Calculations on the reaction C2H3O2* + H2O → AcOH + OH* at a full inhibitor layer of acetic acid (bound by AcOH + OH* → C2H3O2* + H2O; 3.8 per nm²) on amorphous-like RuO₂ layer on Ru(0001) with 3.8 surface OH per nm² (modelling Ru's native oxide) (1.57 nm² cell) with rev-vdW-DF2//r2SCAN+rVV10 (remark: r2SCAN+rVV10 missed its lab check on layers' densities and losses; a structure isn't fully relaxed; its electronic state is in doubt; one patch of a glass that a learned potential made; other bonds change too) yield a reaction energy (from the separated reactants to the adsorbed products) of -0.02 eV and a desorption energy of the gaseous product of 0.85 eV.
Calculations on the reaction O-H* + Hf(MeCp)2Me(OMe) → O-Hf(MeCp)2Me* + MeOH (Hf(MeCp)2Me(OMe) = methoxo(methyl)bis(methylcyclopentadienyl)hafnium) on 4H-SiC(0001), with one OH on each top Si atom (0.98 nm² cell) with ωB97M-V//r2SCAN+rVV10 (remark: not checked against measurements; on the hexagonally stacked one of this polytype's two terraces; the gaseous product is hardly bound there) yield a reaction energy (from the separated reactants to the adsorbed products) of 0.60 eV.
With rev-vdW-DF2//r2SCAN+rVV10, we obtain for the reaction Si-H* + MoCl5 → Si-Cl* + MoHCl4 on β-Si3N4(0001) with 6.0 Si-H and 6.0 NH per nm² (1.50 nm² cell) (remark: not checked against measurements) a reaction energy (from the separated reactants to the adsorbed products) of -0.63 eV, a reaction energy (from the separated reactants to the separated products) of -0.23 eV and a desorption energy of the gaseous product of 0.40 eV.
With RPBE//r2SCAN+rVV10, we obtain for the reaction HfCpCl3 → HfCl3* + C5H5* (HfCpCl3 = trichloro(cyclopentadienyl)hafnium) on Co(0001) (clean surface) (0.84 nm² cell) (remark: not checked against measurements) a reaction energy (from the separated reactants to the adsorbed products) of 0.14 eV.
With optB88-vdW//r2SCAN+rVV10, we obtain for the reaction Ru(C6H6)(chd) → Ru(C6H6)* + chd (Ru(C6H6)(chd) = (benzene)(1,3-cyclohexadiene)ruthenium) on TiN(111) with θ(O) = 1 at the next N sites and θ(H) = 1/3 on top of the O (0.93 nm² cell) (remark: not checked against measurements) a reaction energy (from the separated reactants to the separated products) of 1.27 eV.
With HSE06-D3(BJ)//r2SCAN+rVV10, we obtain for the reaction Mo(C6H6)* + H2 → Mo(H2)* + C6H6 (with the co-reactant's H-H bond parted) on AlN(0001), with NH2 on three in four of the top Al atoms and NH3 on the rest, carrying the product of Mo(C6H6)2 → Mo(C6H6)* + C6H6 (1.00 nm² cell) (remark: not checked against measurements; its electronic state is in doubt; the polar slab has an unscreened field; the precursor's own reaction is doubtful) a reaction energy (from the separated reactants to the separated products) of 1.43 eV.
With r2SCAN+rVV10, we obtain for the reaction Hf(NMe2)4 → C8H23HfN4* + H* (by C-H scission; Hf(NMe2)4 = tetrakis(dimethylamido)hafnium) at a full inhibitor layer of butanethiol (bound by BuSH → C4H9S* + ½ H2; 6.1 per nm²), less one molecule per cell, on W(110) (clean surface) (1.48 nm² cell) (remark: not checked against measurements; a product has no bond to the surface, and might desorb; the reference layer relaxed to a lower form) a reaction energy (from the separated reactants to the adsorbed products) of 0.34 eV.
With r2SCAN+rVV10, we obtain for the reaction O-H* + MoCl5 → O-MoCl4* + HCl at a full inhibitor layer of (dimethylamino)trimethylsilane (bound by SiMe3(NMe2) + H* → SiC3H9* + C2H7N; 3.3 per nm²), less one molecule per cell, on Si₀.₅Ge₀.₅(100) with Si-OH and Ge-H on every dimer, zigzagging between the two sides of the row (1.22 nm² cell) (remark: not checked against measurements; one random arrangement of the alloy) a reaction energy (from the separated reactants to the adsorbed products) of -0.94 eV and a reaction energy (from the separated reactants to the separated products) of -0.77 eV.
Calculations on the reaction Ge-H* + SnCl4 → Ge-SnCl3* + HCl on Ge(100)-(2×1):H with one H per dimer atom (1.28 nm² cell) with r2SCAN+rVV10 (remark: not checked against measurements) yield a reaction energy (from the separated reactants to the adsorbed products) of -0.78 eV and a desorption energy of the gaseous product of 0.24 eV.
With rev-vdW-DF2//r2SCAN+rVV10, we obtain for the reaction O-H* + SiHCl3 → O-SiCl3* + H2 on amorphous Al2O3 with 7.2 OH per nm² (1.11 nm² cell) (remark: not checked against measurements; one patch of a glass that a learned potential made; other bonds change too; the slab has a lower form) a reaction energy (from the separated reactants to the adsorbed products) of -1.24 eV.
Calculations on the reaction [C2H3O2]* + HfCp2Me2 → Me* + [C2H3O2]Hf(C5H5)2Me* (HfCp2Me2 = bis(cyclopentadienyl)dimethylhafnium) at a full inhibitor layer of acetic acid (bound by AcOH → C2H3O2* + ½ H2; 6.7 per nm²) on Cu(111) (clean surface) (1.48 nm² cell) with r2SCAN+rVV10 (remark: not checked against measurements; a product has no bond to the surface, and might desorb) yield a reaction energy (from the separated reactants to the adsorbed products) of -0.77 eV.
Calculations on the reaction RuCp2 → Ru(C5H5)* + C5H5* (RuCp2 = bis(cyclopentadienyl)ruthenium) on clean TiC (100) facet (1.21 nm² cell) with optB88-vdW//r2SCAN+rVV10 (remark: not checked against measurements; the path was followed in a higher electronic state) yield a reaction energy (from the separated reactants to the adsorbed products, with the surface annealed) of -0.66 eV.
Calculations on the reaction Ru(EtCp)2 → C14H17Ru* + H* (by C-H scission; Ru(EtCp)2 = bis(ethylcyclopentadienyl)ruthenium) at a full inhibitor layer of (dimethylamino)trimethylsilane (bound by SiMe3(NMe2) → SiC4H12N* + CH3*; 1.1 per nm²) on pristine W-terminated WC(0001) surface (0.88 nm² cell) with rev-vdW-DF2//r2SCAN+rVV10 (remark: not checked against measurements) yield a reaction energy (from the separated reactants to the adsorbed products) of -1.12 eV.
Calculations on the reaction Co(C5H5)* + H2 → CoH* + CpH on amorphous HfO₂ carrying chemisorbed O-Co(C₅H₅)* (from CoCp2 + O-H*, CpH eliminated), 6.7 OH per nm² (1.19 nm² cell) with rev-vdW-DF2//r2SCAN+rVV10 (remark: not checked against measurements; one patch of a glass that a learned potential made; the precursor's own reaction is doubtful; the reference surface relaxed to a lower form) yield a reaction energy (from the separated reactants to the adsorbed products) of 0.57 eV, a reaction energy (from the separated reactants to the separated products) of 2.38 eV and a desorption energy of the gaseous product of 1.80 eV.
Calculations on the reaction HfCl4 → HfCl3* + Cl* at a full inhibitor layer of 3-hexyne (bound by hexyne + H* → C6H11*; 2.8 per nm²) on model native oxide of Cu: Cu₂O(100), bridging OH coverage 5.6 per nm² (1.43 nm² cell) with r2SCAN+rVV10 (remark: not checked against measurements; in the adsorbed product the ligand only bridges to the surface) yield a reaction energy (from the separated reactants to the adsorbed products) of -1.70 eV.
Calculations on the reaction MoCl5 → MoCl4* + Cl* at a full inhibitor layer of aniline (bound by aniline → C6H6N* + ½ H2; 3.3 per nm²), less one molecule per cell, on Ru(101̄0) (clean surface) (0.92 nm² cell) with rev-vdW-DF2//r2SCAN+rVV10 (remark: not checked against measurements; its electronic state is in doubt; r2SCAN+rVV10's magnetism here may be an artefact; the inhibitors move aside, over an unknown barrier) yield a reaction energy (from the separated reactants to the adsorbed products) of -2.80 eV.